Calculated properties

Task: estimate the PET-MAD-S 1.6+D3(BJ) (machine-learned potential) result for Sc5GaN6 [C2/m].
Answer: lowest optical phonon frequency at Γ (imaginary shown as negative) 89.18 cm⁻¹